Calculated properties

With r2SCAN, we obtain for NaGaO<sub>2</sub> (sodium gallate) (space group I-42d) ((100)-plane biaxial strain: -1%) (remark: without LO-TO splitting) a highest-frequency Γ mode without LO–TO splitting of 741 1/cm.
Calculations on Cd<sub>2</sub>Hg<sub>2</sub>ZnSe<sub>5</sub> (space group R3m) ((10-10)-plane biaxial strain: +2.4%) with HSE06 yield a calculated band gap E<sub>g</sub> of 0.44 eV.
Calculations on Mg2Zn2SeS3 (space group C2) with PET-OMAD-S (machine-learned potential) yield a ΔE<sub>f</sub> of -1.07 eV/atom.
Calculations on MnAu<sub>5</sub> (space group P-62m) with vdW-DF-cx yield a ΔE<sub>f</sub> of -0.01 eV/atom.